Calculated properties

BaRuN (P42/mmc, #131) / PBEsol / energy of formation -0.3 eV per atom
AlBN2 (R3m, #160), (0001) biaxial strain, ε = +3% / PET-MAD-S 1.6 (machine-learned potential) / volume 9 Å³ per atom